| compound | symmetry | method | E_f [eV atom⁻¹] | measured |
|---|---|---|---|---|
| Bi4SnS7 | P-3m1 | HSE06+D3 | -0.39 | - |
| Cr5Si | Cmmm, No. 65 | r2SCAN | -0.06 | - |
| Lu2CdO4 | Fd-3m, No. 227 | r2SCAN | -3.06 | - |
| GdNiGa2 | Cmcm, No. 63 | r2SCAN | -0.65 | - |
| Ag8In7RhTe8Se8 | C2, No. 5 | r²SCAN+rVV10 | -0.34 | - |
| Ca(SeH)I | P63mc, No. 186 | r²SCAN+rVV10 | -1.24 | - |
| Cd8Si8Sb15S | C2, No. 5 | HSEsol | 0.03 | - |
| Zn3Al2Se6 | R3 | r²SCAN+rVV10 | -0.90 | - |
| Sc3MgPt2 | P-3m1, No. 164 | r2SCAN | -0.95 | - |
| LiB6 | Pm-3m | r2SCAN | -0.01 | - |
| BeZnGe2As4 | I-4, No. 82 | r2SCAN | -0.23 | - |
| TmFeAl | Amm2, No. 38 | r2SCAN | -0.33 | - |
| Ba2SrUO6 | P21/c, No. 14 | r2SCAN | -3.35 | Ba2SrUO6 (perovskite type): formation enthalpy = -3257.3 kJ/mol (298.15 K, solution calorimetry) |
| La3Pt2Cu | Pnma, No. 62 | r²SCAN+rVV10 | -0.85 | - |
| CaB2C6 | Cmmm, No. 65 | r2SCAN | -0.22 | - |
| GdPdZn | P-62m, No. 189 | r2SCAN | -0.71 | - |